First-principles data

[DFT (r2SCAN)] F₂Hg₃S₂ [I2₁3, no. 199], O_F: room-temperature emission bandwidth = 0.42 eV, defect Huang-Rhys factor S = 28.7
[r2SCAN+rVV10] β-HfS₃Sr, P_S: room-temperature emission bandwidth = 0.41 eV, defect Huang-Rhys factor S = 19.9